B3 AlAs, Al_As, charge +4
functional: r²SCAN
Bader charge on a single Al atom at 1.0 Å from the defect centre: 0.90 e
Al Bader charge averaged over 3 atoms located 2.6 Å from the center of the defect: 1.80 e
As Bader charge averaged over 3 atoms located 3.3 Å from the center of the defect: -2.08 e
Bader charge of one Al atom 4.0 Å from the defect center (lower value of the 2 types at that distance): 1.90 e
Al Bader charge averaged over 3 atoms of the type with the higher signed value among 2 types 4.0 Å from the defect center: 1.98 e
As Bader charge averaged over 5 atoms located 4.2 Å from the center of the defect: -1.96 e

acidic Zr–O hydrolysis (cluster: Zr(OH)3-OZr(OH)3, model for: ZrO2, etchant: aq. H3O⁺), 4 further explicit waters, etchant at 1 mol/L, hydrolysis
functional: ωB97M-V/C-PCM//B3LYP-D4
remark: this method missed its lab check; the metal has fewer neighbors than in many solids, so may react far more easily than its film; the metal may hold too few waters; ωB97M-V's barriers on metals are below measured ones; forms with a further bridge, which can be much lower, were left out
overall free-energy barrier ΔG‡ (25 °C, largest climb from the reactants or any earlier minimum): 64.8 kJ mol⁻¹
log10 of the Eyring rate constant per bond (s⁻¹) at 25 °C and 1 M etchant: 1.4